{"compound": "InGaO₃ (0001) [P6₃/mmc] grown on Nd₂O₃ (01-11) [P-3m1], lattice match 2", "method": "r²SCAN+rVV10 with HSE06 band edges", "remark": "4f levels left out", "VBO (InGaO₃ − Nd₂O₃) [eV]": -1.62, "CBO (InGaO₃ − Nd₂O₃) [eV]": -3.59}
{"compound": "Mo(110) on Si-ended La2SiO5(010) (X1 oxyorthosilicate structure)", "method": "r²SCAN+rVV10", "interlayer distance at the interface [Å]": 1.91}
{"compound": "Nb (111) [Im-3m] on Mg₄Ta₂O₉ (0001) [P-3c1]", "method": "r²SCAN+rVV10", "remark": "this method failed a lab check: work of separation", "work of separation (WoS) [J/m²]": 1.56}
{"compound": "NbN (10-12) [P-6m2] on LaN (100) [Fm-3m]", "method": "r²SCAN+rVV10", "minimum atom–atom distance between film and substrate [Å]": 1.96, "interface dipole Δ [eV]": 1.85}
{"compound": "SrIn₂P₂ (10-12) [P6₃/mmc] on KMgF₃ (100) [Pm-3m]", "method": "r²SCAN+rVV10", "work of separation (WoS) [J/m²]": 0.674, "minimum atom–atom distance between film and substrate [Å]": 2.50, "interface dipole Δ [eV]": 2.15}
{"compound": "Y4HfN5", "space_group": "I4", "system": "(130) surface", "method": "r²SCAN", "work function φ [eV]": 1.74}
{"compound": "Zn0.1875Cd0.8125Se/Zn0.1875Cd0.8125S0.9375Se0.0625 on InP(001)", "method": "HSE06 with spin–orbit coupling", "CBO (Zn₀.₁₈₇₅Cd₀.₈₁₂₅S₀.₉₃₇₅Se₀.₀₆₂₅ − Zn₀.₁₈₇₅Cd₀.₈₁₂₅Se) [eV]": 0.136, "VBO (Zn₀.₁₈₇₅Cd₀.₈₁₂₅Se − Zn₀.₁₈₇₅Cd₀.₈₁₂₅S₀.₉₃₇₅Se₀.₀₆₂₅) [eV]": 0.511, "calculated Eg(Zn₀.₁₈₇₅Cd₀.₈₁₂₅Se) [eV]": 1.46, "calculated Eg(Zn₀.₁₈₇₅Cd₀.₈₁₂₅S₀.₉₃₇₅Se₀.₀₆₂₅) [eV]": 2.10}
{"compound": "GaN (10-10) [P6₃mc] on YScO₃ (110) [Pnma]", "method": "r²SCAN+rVV10", "work of separation (WoS) [J/m²]": 1.60, "minimum atom–atom distance between film and substrate [Å]": 1.90, "interface dipole Δ [eV]": 0.599}
{"compound": "Ta₂C (0001) [P-3m1] on NiSi (001) [Pnma], lattice match 3", "method": "r²SCAN+rVV10", "work of separation (WoS) [J/m²]": 4.41, "minimum atom–atom distance between film and substrate [Å]": 2.48, "contact potential difference Φ(Ta₂C) − Φ(NiSi) [eV]": 0.458}
{"compound": "Nb (110) [Im-3m] on Si₃N₄ (10-10) [P31c]", "method": "r²SCAN+rVV10", "minimum atom–atom distance between film and substrate [Å]": 2.15, "interface dipole Δ [eV]": -1.16}
{"compound": "ZnSe (110) [F-43m] on Ba₂CaWO₆ (001) [I4/m]", "method": "r²SCAN+rVV10", "work of separation (WoS) [J/m²]": 0.867, "minimum atom–atom distance between film and substrate [Å]": 1.94, "interface dipole Δ [eV]": 2.37}
{"compound": "TiN (100) [Fm-3m] on OsP₂ (010) [Pnnm], lattice match 2", "method": "r²SCAN+rVV10", "remark": "this method failed a lab check: work of separation", "work of separation (WoS) [J/m²]": 1.52}